Calculated properties

Compound  Symmetry  Functional  Result
WTi₃Zr₂C₆  P4/mmm  DFT (PBEsol)  elastic constant C33 584.7 GPa; elastic constant C44 178.7 GPa; Poisson's ratio (Hill average) 0.209; longitudinal speed of sound in a polycrystal 8.456 km/s; transverse speed of sound in a polycrystal 5.126 km/s; elastic Debye temperature 760.1 K
Zr₂Hf₂CN₃  P4/mmm  DFT (PBEsol)  elastic constant C33 595.9 GPa; elastic constant C44 141.7 GPa; Poisson's ratio (Hill average) 0.233; longitudinal speed of sound in a polycrystal 6.949 km/s; transverse speed of sound in a polycrystal 4.100 km/s; elastic Debye temperature 593.8 K
Al₄CuRu  R3̄m  DFT (PBEsol)  elastic constant C33 203.6 GPa; elastic constant C44 40.22 GPa; Drude plasma energy (mean over directions) 5.716 eV; Drude plasma energy (in the basal plane) 6.426 eV; Drude plasma energy (along c) 3.928 eV; resistivity times mean free path, ρλ (mean over directions) 11.87 10⁻¹⁶ Ω m²
Sc3Sb2Te  P-3m1  DFT (PBEsol)  elastic constant C33 104.0 GPa; elastic constant C44 58.09 GPa; Drude plasma energy (mean over directions) 3.643 eV; Drude plasma energy (in the basal plane) 3.769 eV; Drude plasma energy (along c) 3.375 eV; resistivity times mean free path, ρλ (mean over directions) 22.23 10⁻¹⁶ Ω m²
Pb₂SiGe₂C  P3m1  DFT-LDA  elastic constant C33 140.9 GPa; elastic constant C44 33.34 GPa; highest zone-centre vibration of the computed cell 598.2 cm⁻¹; energy of mixing from Pb2SiGe3 and Pb2SiC3 in the P3m1 structure 108.5 meV/atom; Poisson's ratio (Hill average) 0.269; longitudinal speed of sound in a polycrystal 3.994 km/s
ZnHgSnGeP4  I-4  SG4  elastic constant C33 108.5 GPa; elastic constant C44 51.38 GPa; highest zone-centre vibration of the computed cell 376.9 cm⁻¹; Poisson's ratio (Hill average) 0.280; longitudinal speed of sound in a polycrystal 4.830 km/s; transverse speed of sound in a polycrystal 2.669 km/s
Cu₃MoTi₄  P4mm  DFT (PBEsol)  elastic constant C33 209.8 GPa; elastic constant C44 70.87 GPa; Poisson's ratio (Hill average) 0.343; longitudinal speed of sound in a polycrystal 5.633 km/s; transverse speed of sound in a polycrystal 2.751 km/s; elastic Debye temperature 379.6 K
Zr3Pt2NiGa3  P-62m  DFT (PBEsol)  elastic constant C33 211.8 GPa; elastic constant C44 96.43 GPa; Poisson's ratio (Hill average) 0.301; longitudinal speed of sound in a polycrystal 5.093 km/s; transverse speed of sound in a polycrystal 2.717 km/s; elastic Debye temperature 354.3 K
Al₃CuLu₂  P3m1  DFT (PBEsol)  elastic constant C33 86.41 GPa; elastic constant C44 73.07 GPa; Drude plasma energy (mean over directions) 3.371 eV; Drude plasma energy (in the basal plane) 3.735 eV; Drude plasma energy (along c) 2.487 eV; resistivity times mean free path, ρλ (mean over directions) 20.36 10⁻¹⁶ Ω m²
HfAu5  P-62m  DFT (PBEsol)  elastic constant C33 242.9 GPa; elastic constant C44 24.21 GPa; Drude plasma energy (mean over directions) 5.060 eV; Drude plasma energy (in the basal plane) 4.545 eV; Drude plasma energy (along c) 5.958 eV; resistivity times mean free path, ρλ (mean over directions) 12.66 10⁻¹⁶ Ω m²
Ti₂ZrTe₆  P3̄1m  rVV10  elastic constant C33 46.53 GPa; elastic constant C44 14.82 GPa; Poisson's ratio (Hill average) 0.259
BaMgAu2In2  P-3m1  DFT (PBEsol)  elastic constant C33 74.04 GPa; elastic constant C44 17.38 GPa; Poisson's ratio (Hill average) 0.338; longitudinal speed of sound in a polycrystal 3.140 km/s; transverse speed of sound in a polycrystal 1.553 km/s; elastic Debye temperature 177.0 K
MoTa₂C₂Si  I4mm  DFT (PBEsol)  elastic constant C33 366.9 GPa; elastic constant C44 83.18 GPa; Drude plasma energy (mean over directions) 4.129 eV; Drude plasma energy (in the basal plane) 4.964 eV; Drude plasma energy (along c) 1.364 eV; resistivity times mean free path, ρλ (mean over directions) 13.23 10⁻¹⁶ Ω m²
Zn₂Cd₃S₄Te  R3m  DFT (PBEsol)  elastic constant C33 106.1 GPa; elastic constant C44 17.19 GPa; Poisson's ratio (Hill average) 0.347; longitudinal speed of sound in a polycrystal 4.214 km/s; transverse speed of sound in a polycrystal 2.041 km/s; elastic Debye temperature 236.2 K
TiNa₂TeO₆  R3̄  CAM-B3LYP+SOC  elastic constant C33 306.6 GPa; elastic constant C44 65.02 GPa; Poisson's ratio (Hill average) 0.275; longitudinal speed of sound in a polycrystal 7.761 km/s; transverse speed of sound in a polycrystal 4.323 km/s; elastic Debye temperature 647.4 K
AuBaAs  P6̄m2  HSE06 hybrid DFT  elastic constant C33 87.28 GPa; elastic constant C44 25.13 GPa; Poisson's ratio (Hill average) 0.249; longitudinal speed of sound in a polycrystal 3.503 km/s; transverse speed of sound in a polycrystal 2.024 km/s; elastic Debye temperature 221.5 K